Calculated properties

* C4H6N2Se3 (space group No. 14), same cell size and shape as C4H6N2S3: HSE12 computed electronic band gap 3.43 eV
* Zr3TiO (space group No. 221): AM05 electronic DOS in a window of about ±0.2 eV centered on the Fermi energy 0.871 states/eV per atom
* bismuth selenide iodide (space group No. 11): rev-vdW-DF2 orientationally averaged effective hole mass (harmonic average) 0.870 m_0
* RhCu3Al6 (space group P3m1): HSE electronic DOS in a window of about ±0.2 eV centered on the Fermi energy 0.145 states/eV per atom
* zinc dioxide (space group No. 205), under uniaxial strain of +3% in the [111] direction: GGA-PBEsol energy difference ΔE with respect to the unstrained lattice 4.649 meV per atom, longitudinal stress in uniaxial tension (+) or compression (−) 5.533 GPa
* ordered PbSnS1.5Se0.5 (space group No. 166): HSE (remark: doubtful: it includes the strain energy of another functional's geometry) ΔHf -0.45 eV/atom
* nickel tantalate (space group No. 136): HSE computed electronic band gap 4.19 eV
* Ni5Ge (space group No. 12), under biaxial strain of -1% in the (100) plane: r²SCAN maximum first-shell bond length around nickel 2.501 Å, perpendicular strain ε⊥ along the (100) normal 0.867 %